{"formula": "zinc-blende SiC", "case": "beryllium replacing carbon", "xc": "HSE", "remark": "a charge may not be stable", "ZPL energy for hole capture by the 0 charge state [eV]": 1.23, "reorganisation energy λ for hole capture by a centre of charge 0 [eV]": 0.43, "mean phonon energy of the q → q + 1 hole-capture transition with q = 0 [meV]": 78, "lower bound on the Huang–Rhys factor S for hole capture in charge state 0": 5.5, "classical energy barrier for hole capture by multiphonon emission at charge 0 [eV]": 0.37, "vertical emission energy for radiative hole capture by the 0 state [eV]": 0.80}
{"formula": "monoclinic HfO2", "case": "interstitial iron, charge -1, spin 1/2, about C1 symmetry, nucleus: O with 3 Hf at 2.05 to 2.15 Å, 2.77 Å from the atom with the most spin", "xc": "DD-PBE0 on HSE06 geometries", "Fermi contact hyperfine coupling a_iso of ¹⁷O [MHz]": -15.7, "anisotropic ¹⁷O hyperfine coupling constant b (A∥ = a + 2b) [MHz]": -3.48, "¹⁷O quadrupole coupling constant [MHz]": 1.05, "net spin within the atom's Voronoi cell [electrons]": 0.021}
{"formula": "a-Al2O3 functionalized with OH at 7.2 groups/nm²", "case": "N atom (bonded to 2 C and Si) of intact adsorbed SiH2(NMe2)2, adsorbed at a surface density of 0.90 × 10¹⁴ per cm²", "xc": "HSE06 ΔSCF on r2SCAN+rVV10 geometries", "remark": "not checked against measurements; one small patch, and a learned potential made the glass; the surface is metastable, as it has a lower form", "core-level N 1s binding-energy shift (relative to N bonded to 2 C and Si in gaseous SiH2(NMe2)2) [eV]": 0.37}
{"formula": "gaseous MoCl3(OMe)", "case": "name: trichloro(methoxo)molybdenum", "xc": "CCSD(T)//ωB97X-D3(BJ)", "remark": "not checked against measurements", "VIE [eV]": 8.31, "adiabatic IP [eV]": 8.02, "EA_vert [eV]": 1.38, "adiabatic electron affinity EA_ad [eV]": 2.40, "anion VDE [eV]": 3.21}
{"formula": "monoclinic HfO2(010) sandwiched between TiN(001) electrodes with an excess of 7.5 O atoms/nm²", "case": "added Al atom (bonded to 5 O at 1.82 to 1.87 Å; 3.4 Å into the monoclinic HfO2(010) from the electrode's outer plane) at Al on Hf's site (3.4 Å into the monoclinic HfO2(010) from the electrode's outer plane) in a stack", "xc": "r2SCAN ΔSCF", "remark": "atoms' shifts narrowly missed their lab check; one small model of the interface; the oxide's binding energies are probably too high", "EB(Al 2p) relative to EF, calibrated to one measured peak [eV]": 74.32}
{"formula": "hydrolysis of the Si–O bond in the SiO2 cluster model SiF3-OSi(OSiH3)3 by H2O in aqueous solution", "case": "in neat water with 3 additional explicit waters, associative route", "xc": "LC-ωPBE-D3(BJ)/SMD//B3LYP-D4", "remark": "this method missed its lab check; the change with temperature is unreliable", "log10 of the per-bond transition state theory rate in s⁻¹ at 80 °C in pure H2O": 6.6, "log10 of the per-bond transition state theory rate in s⁻¹ at 160 °C in pure H2O": 6.0}
{"formula": "the gas-phase dissociation GaH(NH3)⁺ → GaH⁺ + NH3", "xc": "ωB97M-V//ωB97X-D3(BJ)", "remark": "not checked against measurements", "dissociation energy D_0 [eV]": 1.80}
{"formula": "amorphous Si3N4 slab terminated by NH2 (4.3 nm⁻²) and NH (4.3 nm⁻²)", "case": "Hf atom (bonded to 4 N, and to N of the surface) of intact adsorbed Hf(NMe2)4, adsorbed at a surface density of 0.86 × 10¹⁴ per cm²", "xc": "HSE06 ΔSCF on r2SCAN+rVV10 geometries", "remark": "its lab check passed, but had no case like this; one small patch, and a learned potential made the glass; the surface is metastable, as it has a lower form; its calibration, in a metal, may not carry over; a bond of the surface opens; less sure for a transition metal in a compound", "EB(Hf 4f7/2) (adsorbate-free surface E_vac = 0, calibrated to one experimental line) [eV]": 20.07}
{"formula": "a-HfO2 on a-SiO2", "case": "O atom (bonded to 3 Hf at 2.00 to 2.08 Å; 2.4 Å from the defect's centre; 5.1 Å into the amorphous HfO2 from the interface) at an O vacancy (charge 0; 5.5 Å into the amorphous HfO2 from the interface) in a stack", "xc": "PBEsol ΔSCF on HSE06 geometries", "remark": "atoms' shifts narrowly missed their lab check; one small model of the interface", "O 1s binding energy shift relative to the average inside the defect-free amorphous HfO2 [eV]": -0.01, "initial-state term of the O 1s XPS chemical shift, measured from the mean peak position within the amorphous HfO2 layer of the model without the defect [eV]": 0.03, "screening contribution to the O 1s binding-energy shift with respect to the average inside the a-HfO2 without the defect [eV]": -0.04}
{"formula": "bond cleavage in MoO2Cl* yielding MoO2* and Cl* on the Mo/N-terminated (001) facet of β-phase Mo2N", "xc": "harmonic transition-state theory on r2SCAN+rVV10//rev-vdW-DF2", "remark": "the same calculation in rev-vdW-DF2 missed its lab check on barriers; may include the slab's own magnetism", "log10(kf/s⁻¹) at 200 °C": 9.4, "log10(kf/s⁻¹) at 300 °C": 10.0, "log10(kf/s⁻¹) at 400 °C": 10.5, "log10 kb (s⁻¹ per site, unit coverages) at 300 °C": 6.2}
{"formula": "bixbyite In2O3", "case": "palladium replacing indium, site 8a, first coordination shell 6 × O, average site–O distance 2.18 Å", "xc": "r2SCAN with HSE06 band edges + a polaron self-interaction correction", "remark": "such peaks were too low in GaN", "vertical emission energy for radiative hole capture by the 0 state [eV]": 1.12}
{"formula": "one bismuth atom on an unsupported 1H-WSe2 monolayer with a pair of selenium vacancies stacked directly above one another in the two faces", "xc": "rev-vdW-DF2 on r2SCAN+rVV10 geometries", "remark": "the same calculation in r2SCAN+rVV10 missed its lab check", "binding energy at the global-minimum site with respect to the free atom, positive if bound [eV]": 2.47, "saddle-point energy for passing through, measured from the free-atom limit [eV]": 0.57, "most favourable site energy, adatom on the perfect sheet taken as zero [eV]": -2.14, "energy relative to an adatom on the pristine sheet at the transition state for passing through [eV]": 0.90}
{"formula": "bare Cu2O(111)", "case": "ordered monolayer of the amine C12H27N (R-NH2 → RNH2*, R = dodecyl), 3.23 molecules per nm², 1 per cell", "xc": "rev-vdW-DF2", "remark": "not checked against measurements; a non-stoichiometric surface may be more stable; includes a rearrangement of the surface", "per-molecule reaction energy ΔEr (from the uncoated surface and gaseous reactant, ΔEr < 0 favorable) [eV]": -2.54, "SAM formation energy per area vs the unfunctionalized surface and gas-phase precursor (favorable when negative) [eV/nm²]": -8.2}
{"formula": "an isolated pair of neutral Ca and Zr atoms", "case": "lowest electronic state found, relative to the separate atoms", "xc": "scalar-relativistic CCSD(T)", "remark": "not checked against measurements", "V(r = 1.5 Å) [eV]": 18.73, "V(r = 1.6 Å) [eV]": 12.82, "V(r = 1.8 Å) [eV]": 5.954, "V(r = 2 Å) [eV]": 2.799, "V(r = 2.6 Å) [eV]": 0.468}
{"formula": "gas-phase dissociative electron attachment e⁻ + MoCp2Cl → MoCpCl⁻ + Cp", "xc": "r2SCAN-D4//ωB97X-D3(BJ)", "remark": "not checked against measurements", "minimum energy thermochemically required for the reaction at 0 K [eV]": 2.68}
{"formula": "OH-terminated α-quartz SiO2(0001) with 9.7 OH nm⁻² as geminal silanols", "case": "C atom (bonded to 3 H and Al; one of 2 alike) of intact adsorbed AlMe2(OiPr), adsorbed at a surface density of 0.70 × 10¹⁴ per cm²", "xc": "r2SCAN ΔSCF on r2SCAN+rVV10 geometries", "remark": "not checked against measurements", "chemical shift of the carbon 1s binding energy relative to carbon bound to 3 H and Al in dimethylaluminium isopropoxide vapour [eV]": -0.97, "initial-state part of the C 1s shift (relative to C bonded to 3 H and Al in gaseous AlMe2(OiPr)) [eV]": -0.31, "final-state (screening) part of the C 1s shift (relative to C bonded to 3 H and Al in gaseous AlMe2(OiPr)) [eV]": -0.66}